At the PBEsol ΔSCF on r²SCAN+rVV10 geometries level, a surface Ru atom (bonded to 9 Ru, and to N of the adsorbate; 0.1 Å above the adsorbate-free surface's top heavy atom; one of 2 alike) beside the adsorbed product of the step Ti(NMe2)4 → Ti(NMe2)3* + NMe2* on adsorbate-free Ru (0001) facet (adsorbate coverage of 0.99 per nm²) (remark: its lab check passed, but had no case like this; the product may have lower forms) shows an EB(Ru 3d5/2) (EF = 0, calibrated to one experimental line) of 279.79 eV and a XPS chemical shift of Ru 3d5/2 from the substrate component of -0.20 eV.